Computed values

When the orthorhombic potassium palladium selenide K2PdSe2 (011) surface in Immm (terminated by K over Se, from the bulk band edges) is calculated with HSE06, the ionization potential (IP) is 4.00 eV.